DFT results

YSc2InN4 (space group I4/mmm)
functional: HSE03
computed direct band gap: 1.540 eV

Zn5Se4Te (space group I-4m2), +1.5% shear strain between [110] and [001]
functional: r2SCAN
computed direct band gap: 1.567 eV